| crystal | system | method | remark | A_iso(⁶¹Ni) [MHz] |
|---|---|---|---|---|
| anatase titanium(IV) oxide | Ni replacing Ti, charge -1, spin 1/2, about D2d symmetry, nucleus: Ni with 6 O at 1.85 to 1.99 Å, part of the defect and with the most spin | HSE06 | transition-metal guests' couplings missed their lab check; much of the isotropic part may be the PAW potential's error; the orbital term is left out, and may be large | 76.3 |